Simulation summary

Formula	Space group	System	Functional	Remark	Result
Al5N2Sb2P	Cm	-	MACE-MPA-0 (machine-learned potential)	doubtful: it relaxed to a cell whose proportions differ from the given one's by over 8%	θD from elastic constants 365.8 K
Cs3SbS3	R3m	-	r2SCAN+D4	-	lowest zone-centre optic mode frequency (negative when imaginary) 40.13 1/cm; average high-frequency dielectric constant 3.773; long-wavelength index of refraction (isotropic average) 1.942; optical birefringence (extraordinary minus ordinary) -0.107
GdYO2F2	C2/m	-	DFT (r2SCAN)	-	total magnetic moment per atom 1.17 Bohr magnetons per atom
ZrTiFeAl3	R3m	-	EAM (force field)	doubtful: it relaxed to a cell whose proportions differ from the given one's by over 8%	Hill shear modulus 40.44 GPa; Young's modulus (Voigt–Reuss–Hill average) 108.6 GPa; elastic stiffness coefficient c11 189.1 GPa; elastic stiffness coefficient c12 97.28 GPa; elastic stiffness coefficient c13 83.29 GPa; elastic stiffness coefficient c33 143.3 GPa
PdAs2	C2/c	-	DFT-PBEsol	-	θD from elastic constants 302.5 K
Ti2NbMoN2	Imm2	on the lattice of Ti2VMoN2	hybrid DFT (HSE06)	-	calculated band gap Eg 0.00 eV
Rb3Br2Cl	Cmcm	in the Cs3Br2Cl lattice	DFT-PBEsol	without LO-TO splitting	ω_max(Γ) 91 1/cm
C15 NbCr2	Fd-3m	uniaxially strained by -2.4% along [110]	DFT-PBEsol	-	lowest zone-centre optic mode frequency (negative when imaginary) 193.7 1/cm